We ran HSE06//r2SCAN+rVV10 on the clean (110) surface of rutile-phase TiO2 following HBr adsorption to a coverage of 3.5 molecules/nm² (1.15 nm² cell) (remark: a rebuilt layer, which a real surface needn't reach; sensitive to the slab's thickness) and found that its change in vacuum level on surface modification, aligned to the potential in the slab interior is 0.55 eV.
When 2H-MoSe2 (P63/mmc) substitutionally doped with phosphorus to 3.2×10²⁰ cm⁻³ (1% of the selenium sites) (bulk layered crystal, periodic array of neutral dopants, at the undoped r2SCAN+rVV10 lattice, no spin-orbit coupling) is calculated with TASK on r2SCAN+rVV10 geometries (remark: not checked against measurements; the mass is rough, as the band is strongly mixed), the Fermi-surface band velocity as a fraction of the undoped band's, corrected for folding by the dopant superlattice is 0.89.
We ran r2SCAN on O_i defect in amorphous Ga-Zn oxide, cation ratio Ga:Zn = 5:1 (charge 0, as a peroxide ion, with O bonded to Ga at 1.98 Å, Zn at 2.02 Å, and O bonded to Ga at 1.89 Å, Zn at 2.06 Å) (remark: a learned potential made the glass) and found that its O–O bond length is 1.469 angstrom, its highest harmonic vibrational frequency of the defect atoms (host fixed) is 920 cm⁻¹ and its average partial charge of that oxygen from Bader analysis is -0.71 e.
We ran binary-encounter-Bethe (BEB) theory on G0W0 levels//ωB97X-D3(BJ) on gaseous SiMe2(OH)2 (name: dihydroxydimethylsilane) (remark: not checked against measurements) and found that its Maxwellian electron-impact ionization rate coefficient at Te = 2 eV is 1.6e-16 m³/s, its Maxwellian electron-impact ionization rate coefficient at Te = 3 eV is 1.7e-15 m³/s, its Maxwellian electron-impact ionization rate coefficient at Te = 5 eV is 1.4e-14 m³/s and its Maxwellian electron-impact ionization rate coefficient at Te = 10 eV is 8.2e-14 m³/s.